Calculated properties

Mo4ZrSc (space group F-43m), under 10 GPa by PET-MAD-S 1.6 (machine-learned potential) → average volume per atom 17 A^3/atom